Sb on Si's site with added H near the interface of nitrided SiO2 on the polar faces of 4H-SiC, 3.1 Å into the 4H-SiC from interface 1, the Si face, (0001), of 4H-SiC against nitrided SiO2 by r²SCAN (remark: one site in one model; shallow levels aren't counted; its depth differs with its charge) → equilibrium defect charge at E$_F$ − E$_V$ = 0, referenced to the 4H-SiC valence band 2 e, stable charge state at the CBM of 4H-SiC 0.00 e